DFT results

## β-Si$_3$N$_4$(0001) (6.0 NH$_2$/nm², 6.0 NH/nm²), Ni atom (in C3NiO3; bonded to 3 C, and to N of the surface) of the adsorbed product of the step Ni(CO)4 → Ni(CO)3* + CO, surface concentration Γ = 0.67 nm⁻²
HSE06 ΔSCF on r²SCAN+rVV10 geometries results
remark: not checked against measurements; the product may have lower forms; less sure for a transition metal in a compound
core-level Ni 2p3/2 binding-energy shift (relative to Ni bonded to 4 C in gaseous Ni(CO)4): -3.04 eV

## bare NiSi (010) substrate (Pnma axes, b < a, c), surface Ni atom (bonded to 6 Si, and to Ti of the adsorbate; 1.3 Å below the adsorbate-free surface's top heavy atom; one of 2 alike) beside reacted TiI4 (split into I2Ti (on Ni and Si), I (on Si) and I (on Ni)), surface concentration Γ = 0.89 nm⁻²
r²SCAN ΔSCF on r²SCAN+rVV10 geometries results
remark: its lab check passed, but had no case like this; the thin slab distorts; the surface is metastable, as it has a lower form; other products may be lower
core-level Ni 2p3/2 binding-energy shift (relative to the substrate's own line): -0.53 eV
initial-state part of the Ni 2p3/2 shift (relative to the substrate's own line): -0.41 eV
final-state (screening) part of the Ni 2p3/2 shift (relative to the substrate's own line): -0.12 eV

## bare Ni(111) slab, surface Ni atom (bonded to 9 Ni, and to O of the adsorbate; 0.1 Å above the adsorbate-free surface's top heavy atom; one of 2 alike) beside the adsorbed product of the step MoO2Cl2 → MoO2Cl* + Cl*, surface concentration Γ = 1.20 nm⁻²
PBEsol ΔSCF on r²SCAN+rVV10 geometries results
remark: its lab check passed, but had no case like this; the product may have lower forms; about the mean of a spin-split line
core-level Ni 2p3/2 binding-energy shift (relative to the substrate's own line): -0.06 eV